{"formula": "Ge3Si2C", "sg": "Imm2", "xc": "revPBE", "remark": "doubtful: it includes the strain energy of another functional's geometry", "ΔHf [eV per atom]": 0.2}
{"formula": "antiperovskite Sr3PbO", "sg": "Pm-3m", "xc": "PBE+D3(BJ)", "bulk modulus B0 [GPa]": 45}
{"formula": "GaAlN2", "sg": "P3m1", "case": "substitutional Cd impurity at the Al site (CdAl) (site 1 of 2), substitution level 1/8", "xc": "revPBE", "calculated widest band gap in the vicinity of the Fermi level [eV]": 2.167, "calculated E_LUMO − E_HOMO [eV]": 0.000}
{"formula": "In (indium)", "sg": "Cmce", "case": "(0 0 1)-oriented surface, 5.1 Å thick film", "xc": "DFT (LDA)", "remark": "doubtful", "electronic density of states near the Fermi level (within about 0.2 eV) [states/eV per atom]": 0.532}
{"formula": "cubic strontium disilicide", "lab value": "bulk modulus = 50.3 GPa (SrSi2 type)", "xc": "DFT-PBE", "bulk modulus B0 [GPa]": 59}
{"formula": "LaYSe2", "sg": "P4/mmm", "xc": "WC", "remark": "doubtful: it includes the strain energy of another functional's geometry", "enthalpy of mixing ΔH_mix from the Fm-3m end members LaSe and YSe [meV per atom]": 38.54}
{"formula": "FeS (iron(II) sulfide)", "sg": "P4/nmm", "case": "two-dimensional crystal, 2-layer stack", "xc": "r2SCAN+rVV10", "remark": "doubtful", "cleavage energy Ecl [J m⁻²]": 0.4}
{"formula": "GeSn4SiN8", "sg": "Pm", "xc": "MACE-MPA-0 (machine-learned potential)", "longitudinal sound velocity vl (polycrystalline) [km/s]": 5.954, "vt (polycrystal) [km/s]": 2.677, "Debye characteristic temperature from elastic data [K]": 363.3}
{"formula": "Hf3ZrO8", "sg": "P-4m2", "case": "neutral Zr-on-Hf antisite (ZrHf) (site 2 of 2), 48-atom supercell, referenced to the pure elements", "xc": "DFT-PBEsol", "defect formation enthalpy ΔHf [eV]": 0.1}
{"formula": "HfNbSe4", "sg": "P2/m", "case": "two-dimensional crystal, 2-layer stack", "xc": "PBE+D3(BJ)", "cleavage energy Ecl [J m⁻²]": 0.6}
{"formula": "(11-20) AgGaNBr surface", "sg": "R3m", "case": "10.0 Å thick film", "xc": "optB86b-vdW", "conduction band minimum below the vacuum level [eV]": 5.6}
{"formula": "TaMoS4", "sg": "P-6m2", "case": "substitutional As impurity at the S site (AsS) (next to 3 Ta), 2.78% As doping", "xc": "DFT-PBE", "electronic density of states near the Fermi level (within about 0.4 eV) [states/eV per atom]": 0.320}
{"formula": "PbAs2O6", "sg": "P-31m", "xc": "DFT-PBEsol", "second-order elastic constant C44 [GPa]": 49.26, "Poisson's ratio (Voigt–Reuss–Hill average)": 0.301, "longitudinal sound velocity vl (polycrystalline) [km/s]": 5.508, "vt (polycrystal) [km/s]": 2.940, "Debye characteristic temperature from elastic data [K]": 416.0}
{"formula": "HfSSe", "sg": "P-3m1", "case": "substitutional I impurity at the S site (IS), substitution level 1/8", "xc": "r2SCAN+D3(BJ)", "remark": "doubtful: the moment doesn't fit the electron count, so bands are partly filled on this k-mesh", "total magnetic moment per cell [μB]": 0.558, "largest local spin magnetic moment μ_spin [μB]": 0.103}
{"formula": "Ta4C3", "sg": "R3m", "xc": "DFT-PBE", "electronic density of states near the Fermi level (within about 0.4 eV) [states/eV per atom]": 0.302}
{"formula": "(1 1 0) MoGeSi surface", "sg": "I4mm", "case": "6.9 Å thick film", "xc": "DFT-PBEsol", "work function Φ [eV]": 4.3}